First-principles data

- AgAl5S8 (P4332): r2SCAN+rVV10 density ρ 3.23 g/cm^3, E_hull (compound itself excluded from the hull) 61 meV atom⁻¹, cohesive energy 4.42 eV/atom; vs expt.: Ag0.5Al2.5S4 (alloy, spinel, Fd-3m): density 3.26 g/cm³ (X-ray density)
- NaVMoO6 (P21/m, monoclinic): r2SCAN+rVV10 density ρ 3.86 g/cm^3, E_hull (compound itself excluded from the hull) -9 meV atom⁻¹, cohesive energy 5.59 eV/atom
- Mg2HfRh (P4/nmm, tetragonal): DFT (PBEsol) density ρ 7.29 g/cm^3, total DOS at the Fermi energy 0.46 per eV per atom
- NiSbAs (Pca21): DFT (r2SCAN) density ρ 7.79 g/cm^3, cohesive energy 3.55 eV/atom, total DOS at the Fermi energy 0.26 per eV per atom
- CsRb3Zn2O4 (Cm, monoclinic): DFT (PBE) density ρ 4.64 g/cm^3, E_hull (compound itself excluded from the hull) 42 meV atom⁻¹, cohesive energy 3.00 eV/atom
- LaAgO2 (R-3m, rhombohedral): DFT (r2SCAN) density ρ 5.95 g/cm^3, cohesive energy 5.49 eV/atom
- PbBi2S4 (R-3m, rhombohedral): r2SCAN+rVV10 density ρ 6.83 g/cm^3, E_hull (compound itself excluded from the hull) 28 meV atom⁻¹, cohesive energy 3.40 eV/atom; vs expt.: PbBi2S4 (galenobismutite, Pnma): density 7.04 g/cm³
- Cs7Li2Si2O8 (P-1, triclinic): DFT (PBE) density ρ 2.82 g/cm^3, cohesive energy 4.17 eV/atom, total DOS at the Fermi energy 0.11 per eV per atom
- RbLiO (P4/nmm, tetragonal): optB86b-vdW density ρ 3.92 g/cm^3, E_hull (compound itself excluded from the hull) 18 meV atom⁻¹
- Na5O(OH)3 (Cm, monoclinic): DFT (r2SCAN) density ρ 1.95 g/cm^3, E_hull (compound itself excluded from the hull) 44 meV atom⁻¹, cohesive energy 3.35 eV/atom
- cubic Laves phase CuBe2: DFT (PBE) density ρ 5.02 g/cm^3, E_hull (compound itself excluded from the hull) -33 meV atom⁻¹, cohesive energy 3.80 eV/atom, total DOS at the Fermi energy 0.15 per eV per atom
- La3CuHfS7 (P63, hexagonal): DFT (r2SCAN) density ρ 5.07 g/cm^3, E_hull (compound itself excluded from the hull) 127 meV atom⁻¹, cohesive energy 5.52 eV/atom, total DOS at the Fermi energy 0.41 per eV per atom
- SnRu6Mo12Se24 (P-1, triclinic): r2SCAN+rVV10 density ρ 6.90 g/cm^3, E_hull (compound itself excluded from the hull) 46 meV atom⁻¹, cohesive energy 4.80 eV/atom, total DOS at the Fermi energy 0.27 per eV per atom
- MgReF6 (R-3, rhombohedral): DFT (r2SCAN) density ρ 5.11 g/cm^3, E_hull (compound itself excluded from the hull) -44 meV atom⁻¹, cohesive energy 4.72 eV/atom
- Tl8Sm7InSe16 (C2/m, monoclinic), spin-restricted: r2SCAN+rVV10 density ρ 7.17 g/cm^3
- BaNd2PdO5 (P4/mbm, tetragonal): DFT (r2SCAN) density ρ 7.51 g/cm^3, E_hull (compound itself excluded from the hull) -36 meV atom⁻¹
- Sr3ThN3 (Pm-3m, cubic): DFT (r2SCAN) density ρ 6.14 g/cm^3, E_hull (compound itself excluded from the hull) 150 meV atom⁻¹, cohesive energy 4.69 eV/atom, total DOS at the Fermi energy 0.08 per eV per atom
- Na2NiO2 (Cmc21, orthorhombic): DFT (r2SCAN) density ρ 3.90 g/cm^3, E_hull (compound itself excluded from the hull) -54 meV atom⁻¹, cohesive energy 3.88 eV/atom
- SrTaSbO6 (P312, trigonal): DFT (r2SCAN) density ρ 6.17 g/cm^3, E_hull (compound itself excluded from the hull) 54 meV atom⁻¹, cohesive energy 5.89 eV/atom
- La4InTe3 (Pm-3m, cubic): r2SCAN+rVV10 density ρ 6.41 g/cm^3, E_hull (compound itself excluded from the hull) -11 meV atom⁻¹, cohesive energy 4.94 eV/atom, total DOS at the Fermi energy 0.34 per eV per atom
- BaPtAu (P63/mmc, hexagonal): r2SCAN+rVV10 density ρ 11.05 g/cm^3, E_hull (compound itself excluded from the hull) 115 meV atom⁻¹, cohesive energy 4.76 eV/atom, total DOS at the Fermi energy 0.37 per eV per atom
- Ta2SiO7 (C2, monoclinic): r2SCAN+rVV10 density ρ 6.96 g/cm^3, E_hull (compound itself excluded from the hull) 36 meV atom⁻¹, cohesive energy 7.22 eV/atom
- Ba4Ac2Al9 (R-3m, rhombohedral): DFT (r2SCAN) density ρ 4.78 g/cm^3, cohesive energy 3.50 eV/atom, total DOS at the Fermi energy 0.491 per eV per atom
- NiRhSi (P-62m, hexagonal): DFT (r2SCAN) density ρ 8.77 g/cm^3, E_hull (compound itself excluded from the hull) 37 meV atom⁻¹, cohesive energy 5.59 eV/atom, total DOS at the Fermi energy 0.45 per eV per atom